DFT results

amorphous SiO<sub>2</sub> surface model (OH coverage = 4.1 nm⁻²), band of the C-H stretch of CH bonded to two C and Hf (5 modes per cell) at the reacting site after the step O-H* + O-Hf(C5H5)(NMe2)2* → (O)2Hf(C5H5)(NMe2)* + HNMe2 (earlier: HfCp(NMe2)3 binds at O-H and loses NMe2 as HNMe2), A<sub>cell</sub> = 1.5 nm² / r2SCAN+rVV10 (remark: such values missed their lab check in r2SCAN+rVV10; one small patch, and a learned potential made the glass; the product may have lower forms) / lowest harmonic frequency in the band: 3198 1/cm / maximum harmonic wavenumber among the band's modes: 3229 1/cm